Calculated properties

Within PBE0-D3(BJ), the gas-phase reaction BMe2Et → BMe2 + Et is found to have an interatomic distance from boron to the carbon atom of the leaving ligand in the reactant of 1.571 Å, a total Mayer-Wiberg bond order to the leaving ligand of 1.01, a relaxed bond stiffness (inverse compliance) of the bond being cleaved of 361 N/m, a Q_Bader(L), L = leaving ligand, reactant geometry of -0.66 e and a vertical bond dissociation energy, electronic energy only of 468 kJ/mol. the gas-phase reaction BBr3(CO) → BBr3 + CO was studied in PBE0-D3(BJ), where its interatomic distance from boron to the carbon atom of the leaving ligand in the reactant equals 1.580 Å, its total Mayer-Wiberg bond order to the leaving ligand equals 0.90, its relaxed bond stiffness (inverse compliance) of the bond being cleaved equals 236 N/m, its Q_Bader(L), L = leaving ligand, reactant geometry equals -0.16 e and its vertical bond dissociation energy, electronic energy only equals 101 kJ/mol. the gas-phase reaction BMe2(iBu) → BMe2 + iBu was studied in PBE0-D3(BJ), where its interatomic distance from boron to the carbon atom of the leaving ligand in the reactant equals 1.571 Å, its total Mayer-Wiberg bond order to the leaving ligand equals 1.01, its relaxed bond stiffness (inverse compliance) of the bond being cleaved equals 356 N/m, its Q_Bader(L), L = leaving ligand, reactant geometry equals -0.66 e and its vertical bond dissociation energy, electronic energy only equals 471 kJ/mol. Within PBE0-D3(BJ), the gas-phase reaction BMe2(OEt) → BMe(OEt) + Me is found to have an interatomic distance from boron to the carbon atom of the leaving ligand in the reactant of 1.576 Å, a total Mayer-Wiberg bond order to the leaving ligand of 1.00, a relaxed bond stiffness (inverse compliance) of the bond being cleaved of 359 N/m, a Q_Bader(L), L = leaving ligand, reactant geometry of -0.67 e and a vertical bond dissociation energy, electronic energy only of 482 kJ/mol. Within PBE0-D3(BJ), the gas-phase reaction BF3(CO) → BF3 + CO (remark: a ligand is only loosely held) is found to have an interatomic distance from boron to the carbon atom of the leaving ligand in the reactant of 2.788 Å, a total Mayer-Wiberg bond order to the leaving ligand of 0.08, a Q_Bader(L), L = leaving ligand, reactant geometry of 0.02 e and a vertical bond dissociation energy, electronic energy only of 12 kJ/mol. the gas-phase reaction BPhCl2 → BCl2 + Ph was studied in PBE0-D3(BJ), where its interatomic distance from boron to the carbon atom of the leaving ligand in the reactant equals 1.540 Å, its total Mayer-Wiberg bond order to the leaving ligand equals 1.05, its relaxed bond stiffness (inverse compliance) of the bond being cleaved equals 420 N/m, its Q_Bader(L), L = leaving ligand, reactant geometry equals -0.62 e and its vertical bond dissociation energy, electronic energy only equals 519 kJ/mol. the gas-phase reaction BMe2Cl → BMeCl + Me was studied in PBE0-D3(BJ), where its interatomic distance from boron to the carbon atom of the leaving ligand in the reactant equals 1.557 Å, its total Mayer-Wiberg bond order to the leaving ligand equals 1.04, its relaxed bond stiffness (inverse compliance) of the bond being cleaved equals 382 N/m, its Q_Bader(L), L = leaving ligand, reactant geometry equals -0.64 e and its vertical bond dissociation energy, electronic energy only equals 489 kJ/mol. Within PBE0-D3(BJ), the gas-phase reaction BEt → B + Et is found to have an interatomic distance from boron to the carbon atom of the leaving ligand in the reactant of 1.533 Å, a total Mayer-Wiberg bond order to the leaving ligand of 1.13, a relaxed bond stiffness (inverse compliance) of the bond being cleaved of 372 N/m, a Q_Bader(L), L = leaving ligand, reactant geometry of -0.73 e and a vertical bond dissociation energy, electronic energy only of 402 kJ/mol. Within PBE0-D3(BJ), the gas-phase reaction BMe2F → BMeF + Me is found to have an interatomic distance from boron to the carbon atom of the leaving ligand in the reactant of 1.562 Å, a total Mayer-Wiberg bond order to the leaving ligand of 1.01, a relaxed bond stiffness (inverse compliance) of the bond being cleaved of 379 N/m, a Q_Bader(L), L = leaving ligand, reactant geometry of -0.66 e and a vertical bond dissociation energy, electronic energy only of 491 kJ/mol.